First-principles data

At the r2SCAN meta-GGA level, the recoil ejection of RuCl from the surface of initially clean Ru(0001) with 1.3 Cl atoms added per nm² (kick along the outward normal to the group fragment of 1 Ru and 1 Cl as a whole with ligands that it shared with its neighbours, which has 9 Ru-Ru and 2 Cl-Ru bonds to the surface and whose Ru lies 1.95 Å below the highest atom, 0.76 nm² cell at 0 K) shows a mean length of its Ru-Ru bonds to the surface (before the kick) of 2.68 Å, a mean length of its Cl-Ru bonds to the surface (before the kick) of 2.50 Å, a Ru-Cl bond length within the group (before the kick) of 2.49 Å, a total Bader charge of the group (before the kick) of -0.40 e, a Bader charge of the kicked Ru (before the kick) of 0.07 e and a mean Bader charge of the Ru bonded to it (before the kick) of 0.02 e.